Simulation summary

r2SCAN+U run on MgNi4O8 (R-3m) finished: shear modulus = 73.6 GPa, tensile modulus = 183 GPa, transverse contraction ratio = 0.24, density = 4.76 g/cm3, bulk modulus (K) = 106 GPa, A_U = 1.3
r²SCAN run on Sr2Pd3Si (R-3m) finished: shear modulus = 26.8 GPa, tensile modulus = 73.0 GPa, transverse contraction ratio = 0.36, density = 7.29 g/cm3, bulk modulus (K) = 87.5 GPa, A_U = 2.0
r²SCAN run on Pr3Ni6Si2 (Im-3m) finished: shear modulus = 57.2 GPa, tensile modulus = 146 GPa, transverse contraction ratio = 0.28, density = 7.72 g/cm3, bulk modulus (K) = 111 GPa, A_U = 0.23
r2SCAN+rVV10 run on BaGdAuSe3 (Cmcm) finished: shear modulus = 25.8 GPa, tensile modulus = 66.5 GPa, transverse contraction ratio = 0.29, density = 7.56 g/cm3, bulk modulus (K) = 52.4 GPa, A_U = 0.82
r²SCAN run on Y3Ga5TiO14 (P321) finished: shear modulus = 40.6 GPa, tensile modulus = 112 GPa, transverse contraction ratio = 0.38, density = 5.34 g/cm3, bulk modulus (K) = 154 GPa, A_U = 1.3
r2SCAN+U+rVV10 run on MnS2O6F2 (P-3) finished: shear modulus = 13.6 GPa, tensile modulus = 33.4 GPa, transverse contraction ratio = 0.22, density = 2.79 g/cm3, bulk modulus (K) = 20.1 GPa, A_U = 1.4; vs lab value: MnS2O6F2 (phase not stated): density = 2.64 g/cm³ (powder, 296 K, displacement in CCl4)
r²SCAN run on Sc2IrCuGa4 (Amm2) finished: shear modulus = 62.7 GPa, tensile modulus = 161 GPa, transverse contraction ratio = 0.28, density = 7.98 g/cm3, bulk modulus (K) = 123 GPa, A_U = 0.69
r2SCAN+rVV10 run on RbCaSb (P4/nmm) finished: shear modulus = 10.3 GPa, tensile modulus = 26.4 GPa, transverse contraction ratio = 0.29, density = 3.40 g/cm3, bulk modulus (K) = 20.5 GPa, A_U = 1.0
r²SCAN run on CoNiPt2 (P4/mmm) finished: shear modulus = 105 GPa, tensile modulus = 272 GPa, transverse contraction ratio = 0.30, density = 15.9 g/cm3, bulk modulus (K) = 227 GPa, A_U = 0.55
r²SCAN run on LaYPd5Ga2 (P4/mmm) finished: shear modulus = 34.9 GPa, tensile modulus = 95.0 GPa, transverse contraction ratio = 0.36, density = 8.97 g/cm3, bulk modulus (K) = 113 GPa, A_U = 0.30
r2SCAN+U run on Fe4OF7 (Cmc21) finished: shear modulus = 35.2 GPa, tensile modulus = 95.6 GPa, transverse contraction ratio = 0.36, density = 4.29 g/cm3, bulk modulus (K) = 111 GPa, A_U = 2.8
r2SCAN+rVV10 run on C10H6N2O4 (P-1) finished: shear modulus = 5.5 GPa, tensile modulus = 14.4 GPa, transverse contraction ratio = 0.32, density = 1.69 g/cm3, bulk modulus (K) = 10.6 GPa, A_U = 11
r²SCAN run on Sr2Ag4InGa3 (P-4m2) finished: shear modulus = 21.7 GPa, tensile modulus = 58.0 GPa, transverse contraction ratio = 0.34, density = 6.82 g/cm3, bulk modulus (K) = 59.1 GPa, A_U = 0.47
r²SCAN run on HfNbMo4 (Cmmm) finished: shear modulus = 99.3 GPa, tensile modulus = 258 GPa, transverse contraction ratio = 0.30, density = 10.8 g/cm3, bulk modulus (K) = 216 GPa, A_U = 0.27
r²SCAN run on SrIrAl4Si2 (P4/mmm) finished: shear modulus = 59.9 GPa, tensile modulus = 150 GPa, transverse contraction ratio = 0.25, density = 4.98 g/cm3, bulk modulus (K) = 99.4 GPa, A_U = 0.03
r²SCAN run on Ca3CuIrO6 (C2/c) finished: shear modulus = 52.4 GPa, tensile modulus = 137 GPa, transverse contraction ratio = 0.31, density = 5.81 g/cm3, bulk modulus (K) = 118 GPa, A_U = 0.38